TiSiO₄ [#82]
functional: GW (G₀W₀@PBE)
calculated minimum direct band gap: 7.158 eV

Zn₅MgO₆ [#157], biaxially strained by -2.25% in the (0001) plane, cell otherwise fixed
functional: HSE06@PBE
calculated minimum direct band gap: 2.955 eV

CdPbS₂ [#156], at a pressure of 3 GPa
functional: r2SCAN meta-GGA
calculated minimum direct band gap: 2.029 eV

AuBr, sheet, +1.5% in-plane uniaxial strain perpendicular to the shortest lattice vector
functional: HSEsol
calculated minimum direct band gap: 2.997 eV

4H-Ge, [11̄00]–[0001] shear strain: +3.38%
functional: DFT-LDA
remark: doubtful: the gap is so narrow that the bands may be crossed or inverted
calculated minimum direct band gap: 0.027 eV

HfSSe [#156], [11̄00]–[0001] shear strain: +6.75%
functional: r2SCAN meta-GGA
calculated minimum direct band gap: 1.778 eV

tetragonal perovskite TiBaO₃, (110) plane strained biaxially by +2%
functional: GW (G₀W₀@PBE)
calculated minimum direct band gap: 3.636 eV
experimental value: unstrained TiBaO3 (tetragonal, P4mm): smallest direct gap = 3.13 eV (single crystal, 298 K, from k^2 extrapolation, optical absorption edge)

TiZrPb₂O₆ [#25], (001) plane strained biaxially by +4.5%
functional: DFT-LDA
remark: doubtful: the cells may differ in a second way, such as a distortion that only some of them made, so their differences needn't come from the stated change
calculated minimum direct band gap: 2.325 eV

Bi4Sb2Te9, sheet
functional: HSE06 hybrid DFT
calculated minimum direct band gap: 1.481 eV

ScLiAs₂O₇ [#5], +2.4% uniaxial strain parallel to [100]
functional: GLLB-SC
calculated minimum direct band gap: 6.469 eV

ordered Si₂.₅Ge₀.₅N₄ [#6]
functional: HSE06@PBE
calculated minimum direct band gap: 5.826 eV

Ti₂HfSiO₈ [#12]
functional: r2SCAN meta-GGA
calculated minimum direct band gap: 2.256 eV